Crystal & System & Theory & Remark & ω_harm [cm⁻¹] \\
\hline
H-terminated Si(100)-(2×1) (one H per dimer atom) & gain peak (mostly the rock of CH3 bonded to O) in the infrared difference spectrum (after less before, reacting groups only, field normal to the surface, 20 cm-1 line width) of the step Si-H* + Si(nPr)(OMe)3 → Si-Si(nPr)(OMe)2* + MeOH, 1.2 nm² cell & r2SCAN+rVV10 & the product may have lower forms & 1191 \\
SiO2(101) (α-cristobalite, 4.9 NH2/nm²) & band of the N-C stretch of CH3 bonded to N (mixed with the C-C stretch of CH3 bonded to C; the lower in wavenumber of 2 such; one mode per cell) at the reacting site after the step N-H* + Hf(NEtMe)4 → N-Hf(NEtMe)3* + HNEtMe, 1.6 nm² cell & r2SCAN+rVV10 & such values missed their lab check in r2SCAN+rVV10; one of several forms of this termination; the product may have lower forms & 987 \\